First-principles data

monoclinic Y5GaS5 [C2/m] / r²SCAN / EFG Vzz (Ga) -1.21 ×10²¹ V/m² / EFG asymmetry parameter η at the Ga site 0.34 / abs(CQ) for Ga 5.02 MHz / highest NQR transition frequency for Ga 2.56 MHz
tetragonal Sr2IrPd3Ga4 [P-4m2] / r²SCAN / D(EF) 0.41 per eV per atom